DFT results

BEEF-vdW run on CoCuIn [I4mm] finished: volume = 14.6 Å³/atom